## CsMgInAs2(010) surface (No. 12), thickness t = 8.8 Å
hybrid DFT (HSE06) results
electron affinity: 2.79 eV

## Cd2HgTe3(110) surface (No. 36), thickness t = 13.8 Å
rev-vdW-DF2 results
electron affinity: 4.28 eV

## Rb2NaCrF6(110) surface (No. 225), thickness t = 11.9 Å
DFT (PBEsol) results
electron affinity: 2.66 eV

## CsCaSbBr6(11-20) surface (No. 149), thickness t = 7.3 Å
HISS results
electron affinity: 3.60 eV

## Na2Cu2ZrS4(010) surface (No. 12), thickness t = 5.5 Å
DFT (r2SCAN) results
electron affinity: 3.17 eV

## ordered Sn0.5Ge0.5S0.5Se0.5(100) surface (No. 59), thickness t = 4.0 Å
DFT (PBEsol) results
electron affinity: 3.76 eV

## CrAlSe3 (No. 11), two-dimensional (2D) nanosheet, 2 monolayers
revTPSS results
electron affinity: 4.72 eV

## LuAgTe2(100) surface (No. 113), thickness t = 13.7 Å
DFT (r2SCAN) results
electron affinity: 4.46 eV

## hexagonal diamond Si (P63/mmc), (10-11) surface, 10.3 Å film, hydrogen-capped
TASK results
electron affinity: 3.37 eV

## CaZnP(110) surface (No. 12), thickness t = 3.7 Å
DFT (r2SCAN) results
electron affinity: 3.38 eV

## Li2Cu2TiS4(001) surface (No. 121), thickness t = 16.8 Å
r2SCAN+rVV10 results
electron affinity: 2.00 eV

## ordered MgS0.8Se0.2(100) surface (No. 139), thickness t = 3.7 Å
SG4 results
electron affinity: 3.19 eV

## MgCu2Se2(11-20) surface (No. 166), thickness t = 11.7 Å
DFT (r2SCAN) results
electron affinity: 4.02 eV

## InB3N4(11-20) surface (No. 156), thickness t = 4.1 Å
DFT (PBEsol) results
electron affinity: 4.65 eV

## ordered Cd0.2Zn0.8Se0.8Te0.2(010) surface (No. 44), thickness t = 6.2 Å
EV93 results
electron affinity: 3.29 eV

## Hg3SSe2 (Cmc21), (100) surface, 19.2 Å film
rev-vdW-DF2 results
electron affinity: 5.35 eV

## CdHfF6(001) surface (No. 225), thickness t = 12.6 Å
HISS+SOC results
electron affinity: 3.50 eV

## SrLaAgSe3(100) surface (No. 11), thickness t = 15.3 Å
DFT (r2SCAN) results
electron affinity: 3.68 eV

## ordered Zr0.25Ti0.75Se2, neutral Zr_Ti in a sheet, supercell of 36 atoms
DFT (r2SCAN) results
electron affinity: 5.45 eV

## ordered Hg0.4Zn0.6Se0.6Te0.4(11-20) surface (No. 160), thickness t = 8.5 Å
AM05 results
electron affinity: 3.84 eV

## KAuCl2(11-20) surface (No. 194), thickness t = 5.0 Å
DFT (PBEsol) results
electron affinity: 2.74 eV

## indium sesquitelluride (In2Te3) (No. 1), two-dimensional (2D) nanosheet, 2 monolayers
DFT (LDA) results
remark: doubtful
electron affinity: 5.30 eV

## Ca2MoN3 (P-1), (001) surface, 11.8 Å film
r2SCAN+D3(BJ) results
electron affinity: 2.78 eV

## AcFBrI, Cl_F in a sheet, 1 in every 9 substituted
SOGGA results
electron affinity: 3.08 eV